First-principles data

| compound | symmetry | method | result |
|---|---|---|---|
| Mg2O3Ti | P-3m1 | r2SCAN+U | mass per unit volume 4.12 g/cm^3; decomposition energy ΔEd (compound minus competing phases) 55 meV/atom |
| CaFeIn | P4mm | r²SCAN | mass per unit volume 4.97 g/cm^3; decomposition energy ΔEd (compound minus competing phases) 181 meV/atom; cohesive energy 3.26 eV atom⁻¹; DOS at the Fermi level 0.65 per eV per atom |
| SrCa4Si2 | C2/c | r²SCAN | mass per unit volume 2.23 g/cm^3; decomposition energy ΔEd (compound minus competing phases) 84 meV/atom; cohesive energy 3.16 eV atom⁻¹; DOS at the Fermi level 0.30 per eV per atom |
| LaO5TiY | P2_1/c | r²SCAN | mass per unit volume 5.09 g/cm^3; decomposition energy ΔEd (compound minus competing phases) 62 meV/atom; cohesive energy 7.02 eV atom⁻¹ |
| Ag4NiTe4 | R-3 | r2SCAN+rVV10 | mass per unit volume 8.15 g/cm^3; decomposition energy ΔEd (compound minus competing phases) 30 meV/atom; cohesive energy 3.17 eV atom⁻¹; DOS at the Fermi level 0.25 per eV per atom |
| InRu2Sb5 | P2_1 | r2SCAN+rVV10 | mass per unit volume 7.85 g/cm^3; decomposition energy ΔEd (compound minus competing phases) 54 meV/atom; cohesive energy 3.97 eV atom⁻¹ |
| Fe3GaIr2O9 | P6_3/mcm | r²SCAN | mass per unit volume 7.87 g/cm^3; decomposition energy ΔEd (compound minus competing phases) 134 meV/atom; cohesive energy 5.12 eV atom⁻¹ |
| RhVOF4 | P21/c | r2SCAN+U | mass per unit volume 4.91 g/cm^3; decomposition energy ΔEd (compound minus competing phases) 46 meV/atom; DOS at the Fermi level 0.09 per eV per atom |
| B16O3TiY10 | P-3m1 | GGA-PBEsol | mass per unit volume 5.45 g/cm^3; decomposition energy ΔEd (compound minus competing phases) 23 meV/atom; DOS at the Fermi level 0.33 per eV per atom |
| Cs2F6FeTl | Fm-3m | r2SCAN+U | mass per unit volume 5.41 g/cm^3; decomposition energy ΔEd (compound minus competing phases) -15 meV/atom |
| MnFe5 | F-43m | r²SCAN | mass per unit volume 7.57 g/cm^3; decomposition energy ΔEd (compound minus competing phases) 145 meV/atom; cohesive energy 4.28 eV atom⁻¹; DOS at the Fermi level 0.41 per eV per atom |
| V2BeP | P21/m | r²SCAN | mass per unit volume 5.20 g/cm^3; decomposition energy ΔEd (compound minus competing phases) 35 meV/atom; DOS at the Fermi level 0.59 per eV per atom |